DFT results

We ran DFT (r2SCAN) on BiGaTeO6 [P312, No. 149] and found that its Debye characteristic temperature from elastic data is 437.9 K. We ran AM05 on Nb5C4N [R-3m, No. 166] (pressurized to 2.5 GPa) and found that its calculated VBM–CBM gap is 0.00 eV. When MnAu2Sn [Fm-3m] (-0.75% uniaxial strain along [111]) is calculated with MS2, the V/N is 18.0 Å³ per atom. When C18H14O2Se2 [P-1, No. 2] is calculated with r2SCAN+D3(BJ), the V/N is 10.6 Å³ per atom. We ran PET-OMat-S+D3(BJ) (machine-learned potential) on Al2TeSe [P3m1] and found that its arithmetic mean of the Voigt and Reuss shear moduli is 12.51 GPa, its Young's modulus (Voigt–Reuss–Hill average) is 32.72 GPa, its elastic stiffness constant C11 is 76.58 GPa, its elastic stiffness constant C12 is 24.63 GPa, its elastic stiffness constant C13 is 10.11 GPa and its elastic stiffness constant C33 is 35.74 GPa. When LaNi2Ge2 [I4/mmm, No. 139] is calculated with hybrid DFT (HSE06), the ΔEf is -0.73 eV atom⁻¹. When Cs6BiSbSe6 [R3m, No. 160] is calculated with DFT (PBEsol), the B0 is 12 GPa. When Cu7Cd [Fm-3m, No. 225] (pressurized to 10 GPa) is calculated with DFT-LDA, the DOS within ~0.2 eV of EF is 0.292 states/eV per atom. When CsFeF6 [R-3m, No. 166] is calculated with PBE0, the calculated VBM–CBM gap is 4.60 eV. We ran DFT (r2SCAN) on C4H6As10 [P21/c, No. 14] and found that its calculated VBM–CBM gap is 0.41 eV. When SnSi4Ge4C [Cm, No. 8] ((100) biaxial strain, ε = +1.5%) is calculated with DFT (PBEsol), the strain energy per atom is 4.813 meV atom⁻¹ and the average of the two in-plane principal stresses (tension taken as positive) is 2.564 GPa. We ran r2SCAN0 on ordered CuIn0.5Al0.5Se2 [Fmm2, No. 42] and found that its onset energy of strong light absorption (abs. coeff. 10/μm) is 3.133 eV, its optical reflectivity at a wavelength of 589 nm is 21.80 %, its RI at 589 nm is 2.751, its extinction coefficient at 589 nm is 0.008, its RI at 193 nm is 2.670 and its extinction coefficient at 193 nm is 1.903. We ran CAM-B3LYP on ordered Ga0.75Al0.25Se0.625S0.375 [P3m1, No. 156] (pressurized to 1 GPa) and found that its calculated VBM–CBM gap is 4.40 eV. We ran DFT-LDA on MnPt4Li3 [Pmmm, No. 47] and found that its DOS within ~0.2 eV of EF is 0.517 states/eV per atom, its DOS spin polarization near EF is 12.78 % and its largest local magnetic moment (spin contribution) is 3.535 Bohr magnetons. We ran DFT (PBEsol) on FeCo2Ni2 [R3m, No. 160] ((0001) biaxial strain, ε = +1.5%) and found that its DOS within ~0.2 eV of EF is 1.202 states/eV per atom, its DOS spin polarization near EF is -69.49 %, its largest local magnetic moment (spin contribution) is 2.472 Bohr magnetons, its strain energy per atom is 6.117 meV atom⁻¹ and its average of the two in-plane principal stresses (tension taken as positive) is 6.151 GPa. We ran DFT (r2SCAN) on Pb7Bi2 [P-31m, No. 162] and found that its D_calc is 10.98 g/cm3. We ran DFT (PBEsol) on MnFe8Pd2Ni [Pmm2, No. 25] (remark: doubtful) and found that its total magnetic moment per atom is 1.32 μ_B/atom. We ran HSE06+D3(BJ) on C6H3F3 [C2/c, No. 15] and found that its calculated minimum direct energy gap is 5.777 eV and its hole conductivity effective mass (directional harmonic mean) is 4.580 m_e. We ran DFT (r2SCAN) on Rb3FeH6 [Fm-3m, No. 225] and found that its total magnetic moment per atom is 0.10 μ_B/atom. When TaTiW2 [P42/mmc, No. 131] is calculated with EAM (force field), the V/N is 16.7 Å³ per atom. When CsZnBi [P4/nmm, No. 129] is calculated with PBEsol+D3(BJ), the DOS within ~0.2 eV of EF is 0.109 states/eV per atom. We ran DFT (PBEsol) on Pb2ZnSnS4 [R-3m] and found that its ΔEf is -0.49 eV atom⁻¹. When NbTiMoCo [P4mm, No. 99] (same cell size and shape as HfTiMoCo) is calculated with DFT-LDA, the DOS within ~0.2 eV of EF is 0.863 states/eV per atom and the average Fermi velocity is 2.431 10⁵ m/s. We ran DFT (r2SCAN) on MoPtAu [Cmmm, No. 65] and found that its B0 is 224 GPa.